crystal & symmetry & case & functional & remark & result \\
\hline
MnRhAsO & P4/nmm & neutral Rh vacancy, 32-atom cell, from the pure elements & GGA-PBEsol & - & defect formation enthalpy ΔH$_f$ 2.2 eV \\
YRhPdIn & F$\bar{4}$3m, cubic & - & PET-OMat-S (machine-learned potential) & - & wavenumber of the lowest-lying optical phonon at the Brillouin zone centre (negative if imaginary) 89.46 cm⁻¹ \\
Ti$_3$In & Fm$\bar{3}$m, cubic & neutral antisite indium on the titanium sublattice (InTi) (next to 4 In and 4 Ti), 32-atom cell, Ti-rich growth conditions & r2SCAN+rVV10 & doubtful: it includes the strain energy of another functional's geometry & defect formation enthalpy ΔH$_f$ 1.0 eV \\
FeCoNi$_2$ & P$\bar{3}$m1, trigonal & - & DFT-LDA & - & near-Fermi-level density of states (DOS, window half-width ≈ 0.2 eV) 1.085 states/eV per atom; average band velocity magnitude at E$_F$ 2.860 10⁵ m/s; spin polarization near the Fermi level -58.15 %; largest atomic spin magnetic moment 2.322 Bohr magnetons \\